| Crystal | Space group | System | Method | Remark | Result | lab value |
|---|---|---|---|---|---|---|
| Ga$_{8}$P$_{7}$As | Cm, monoclinic | neutral Ga monovacancy (site 3 of 8), 32-atom host supercell, chemical potentials taken from the elemental phases | r2SCAN+rVV10 | - | E$_{f}$ 4.71 eV | - |
| In$_{4}$TaTi$_{5}$ (110) surface | P4/mmm, tetragonal | film 8.3 angstroms in thickness | DFT-PBEsol | - | workfunction 4.26 eV | - |
| Al$_{3}$Cu$_{2}$NiZrSc$_{2}$ | Amm2, orthorhombic | neutral Zr-on-Cu antisite, 36 atoms per supercell | DFT-PBEsol | - | DOS near E$_{F}$ (about ±0.4 eV) 0.700 states/eV per atom | - |
| Fe3CoB4 | Cm | - | RPA@PBEsol | doubtful: it includes the strain energy of another functional's geometry | mixing energy relative to FeB and CoB in the Cmcm structure 36.89 meV/atom | - |
| Ga$_{7}$P$_{3}$As$_{2}$Sb$_{2}$ | Cm, monoclinic | N at the P position (site 1 of 3), 1/9 substitution | HSE12 | - | computed maximum bandgap in the neighbourhood of the Fermi energy 0.259 eV; computed HOMO-LUMO energy gap ΔE$_{HL}$ 0.259 eV | - |
| NiRuY$_{2}$ (110) surface | Fm$\bar{3}$m, cubic | film 9.5 angstroms in thickness | DFT-r2SCAN | - | surface energy per unit area 1.46 J/m² | - |
| CaTaIr | P4/nmm | (101) surface, 7.5 Å film | vdW-DF-C09 | - | workfunction 3.18 eV | - |
| InCuPtMg | F$\bar{4}$3m, cubic | Pd at the Cu position, 1/8 substitution | MS-B86bl | - | DOS near E$_{F}$ (about ±0.4 eV) 0.311 states/eV per atom | - |
| InMgBa$_{4}$ (110) surface | P4/mmm, tetragonal | film 6.0 angstroms in thickness | DFT-r2SCAN | - | computed energy gap 0.00 eV | - |
| Ag6GeSO8 | I41/amd | W substituting for Ag (5-fold site), 1 in 12 | r2SCAN+D3(BJ)-ATM | - | ΔE$_{sub}$ 0.62 eV | - |
| Al$_{3}$Pd$_{4}$Ti (11$\bar{2}$0) surface | R$\bar{3}$m, rhombohedral | film 10.9 angstroms in thickness | DFT-r2SCAN | - | mean distance to the closest neighbouring atom 2.597 Å; film thickness t from the outermost nuclear positions 8.890 Å; shortest interatomic contact 2.541 Å | - |
| aluminum (10$\bar{1}$0) surface | R$\bar{3}$m, rhombohedral | film 10.7 angstroms in thickness | HISS | - | workfunction 4.21 eV | Al (Fm-3m): work function = 4.25 eV (approximate value) |
| CuCo$_{2}$MnN | P2/m, monoclinic | Zn at the Cu position, 1/6 substitution | DFT-HSE06 | doubtful | ΔE$_{sub}$ -0.03 eV | - |
| TaNbW2Co12 | P3m1 | neutral W vacancy (site 2 of 2), 48-atom cell | PBEsol+DMFT | - | maximum dynamically screened moment of a d shell in the paramagnetic state 0.501 μ_B; largest unscreened (instantaneous) d-shell local moment 1.735 μ_B | - |
| SrLu2O4 | I41/amd | Cl substituting for O, 1 in 16 | AM05 | doubtful: it includes the strain energy of another functional's geometry | ΔE$_{sub}$ 3.79 eV | - |
| GaMn$_{4}$CuSe$_{8}$ | I$\bar{4}$m2, tetragonal | neutral Mn monovacancy, 28 atoms per supercell | DFT-PBEsol | - | DOS near E$_{F}$ (about ±0.4 eV) 0.547 states/eV per atom; spin polarisation of the electronic states near the Fermi level 15.51 %; cell spin magnetic moment 23.37 μ_B; highest spin magnetic moment among all atomic sites 3.576 μ_B | - |